{"formula": "Cu2 Ga1 Ge1 La1", "sg": "P4/nmm", "xc": "r²SCAN", "ħω_p (intraband, unscreened) [eV]": 5.02, "minimum principal-axis bare plasma energy ħω_p,min [eV]": 4.48, "lowest bulk plasmon energy [eV]": 14.05, "−ε′/ε″ (633 nm)": 0.10, "solar energy absorption of an opaque layer [%]": 42, "luminous transmittance of a 10 nm thick film [%]": 33}
{"formula": "Cu2InSe2S", "sg": "Cc", "xc": "r²SCAN", "mean Bader charge on copper atoms [e]": 0.52, "mean Bader charge on indium atoms [e]": 1.15, "mean Bader charge on selenium atoms [e]": -0.69, "mean Bader charge on sulfur atoms [e]": -0.82}
{"formula": "Ba8 S4 Se3", "sg": "C2/m", "xc": "r2SCAN+rVV10", "normalized volume derivative of the magnetic moment, (V/M)(dM/dV)": -0.94, "bulk modulus (K) [GPa]": 37.8}
{"formula": "SrPtAu2In", "sg": "Imm2", "xc": "r²SCAN", "orbital-resolved DOS at EF for Sr 4d (eV⁻¹ per Sr atom)": 0.32, "orbital-resolved DOS at EF for Pt 5d (eV⁻¹ per Pt atom)": 0.30, "orbital-resolved DOS at EF for Au 5d (eV⁻¹ per Au atom)": 0.10, "orbital-resolved DOS at EF for In 5s (eV⁻¹ per In atom)": 0.12, "orbital-resolved DOS at EF for In 5p (eV⁻¹ per In atom)": 0.57}
{"formula": "Bi1 Eu1 Li1", "sg": "Pnma", "xc": "r2SCAN+rVV10", "N(EF) [per eV per atom]": 0.11}
{"formula": "Cl5 Eu2", "sg": "C2/c", "xc": "r2SCAN+rVV10", "Eu magnetic moment [Bohr magnetons]": 6.45}
{"formula": "Al1 Au4 Ca2 Zn3", "sg": "P-4m2", "xc": "r²SCAN", "CIE 1976 lightness": 89, "CIELAB a* (+ red, − green)": -2, "CIELAB yellow-blue coordinate b*": 6, "C*ab": 7}
{"formula": "Ag1 Al1 Ga3", "sg": "P6₃mc", "xc": "r²SCAN", "free-carrier plasma frequency [eV]": 9.05, "Fermi velocity vF (rms) [×10⁵ m/s]": 12.5, "product of electrical resistivity ρ and carrier mean free path λ [×10⁻¹⁶ Ω m²]": 8.12, "min. plasma freq. [eV]": 8.70, "ωp,max [eV]": 9.72, "product of resistivity and electron mean free path along the most favourable axis [×10⁻¹⁶ Ω m²]": 7.52}
{"formula": "Mn1 Ni1 Pd2", "sg": "P4/mmm", "xc": "r²SCAN", "mean Bader atomic volume of manganese [Å^3]": 10.5, "mean Bader atomic volume of nickel [Å^3]": 11.9, "mean Bader atomic volume of palladium [Å^3]": 16.2}
{"formula": "Pt1 Ti1", "sg": "Pnma", "xc": "r²SCAN", "elastic tensor component C44 [GPa]": 87.1, "elastic tensor component C55 [GPa]": 55.1, "elastic tensor component C66 [GPa]": 86.9}
{"formula": "Al2 Fe7", "sg": "P-3m1", "xc": "r²SCAN", "Al magnetic moment [Bohr magnetons]": -0.12}
{"formula": "C7H6BrN3O", "sg": "P-1", "xc": "r2SCAN+SOC", "valence-band spin-splitting energy [meV]": 0.00, "VB spin-splitting coefficient α [eV Å]": 0.00, "conduction-electron spin splitting [meV]": 0.00, "k-linear conduction-band spin-splitting coefficient [eV Å]": 0.00}
{"formula": "K5 Na1 O3", "sg": "C2/m", "xc": "HSE06", "theoretical minimum direct energy gap [eV]": 1.98, "theoretical energy gap including spin-orbit interaction [eV]": 1.95}
{"formula": "F7 Mn1 Rb3", "sg": "P4/mbm", "xc": "r2SCAN+U", "electron effective mass mn* (density of states) [mₑ]": 19, "effective density of states at the conduction band edge at room temperature [cm⁻³]": 2.1e+21, "energy offset of the next same-spin conduction band [eV]": 0.00, "separation between Ec↑ and Ec↓ [eV]": 0.60, "hole mass [mₑ]": 5.4, "mh* (DOS) [mₑ]": 21}
{"formula": "Ba2 La1 O6 Pt1", "sg": "Fm-3m", "xc": "r²SCAN", "absorptive part of the interband relative permittivity at 0.5 eV": 1.0, "absorptive part of the interband relative permittivity at 0.75 eV": 0.22, "absorptive part of the interband relative permittivity at 1 eV": 0.40, "absorptive part of the interband relative permittivity at 1.25 eV": 0.98, "absorptive part of the interband relative permittivity at 1.5 eV": 1.5, "absorptive part of the interband relative permittivity at 2 eV": 0.65}
{"formula": "Al1 Pd14 Sn1", "sg": "P4/mmm", "xc": "r²SCAN", "elastic tensor component C11 [GPa]": 254, "elastic tensor component C12 [GPa]": 109, "elastic tensor component C13 [GPa]": 171, "elastic tensor component C33 [GPa]": 209, "elastic tensor component C44 [GPa]": 80.6, "elastic tensor component C66 [GPa]": 25.0}